Calculated properties

With r2SCAN on HSE06 geometries, we obtain for an aluminum–oxygen divacancy in theta-Al2O3 [No. 12] (charge 0, spin 1/2, on the Al site with 4 O at a mean 1.77 Å and the O site with 3 Al at a mean 1.83 Å, about Cs symmetry, nucleus: Al with 4 O at 1.73 to 1.80 Å, 3.21 Å from the atom with the most spin) (remark: the isotropic part lacks core polarization) a ²⁷Al isotropic hyperfine coupling constant of -0.45 MHz and a ²⁷Al anisotropic hyperfine constant b (A∥ = a + 2b) of 0.56 MHz.
Calculations on an aluminum antisite on the nitrogen site in AlN (charge -1, spin 1/2, about Cs symmetry, nucleus: Al with 4 N at 1.86 to 1.90 Å, 4.84 Å from the atom with the most spin, mean of 2 alike) with r2SCAN on HSE06 geometries (remark: rough, as it's sensitive to the k-mesh; the isotropic part lacks core polarization) yield a ²⁷Al isotropic hyperfine coupling constant of 13.3 MHz and a ²⁷Al anisotropic hyperfine constant b (A∥ = a + 2b) of 1.79 MHz.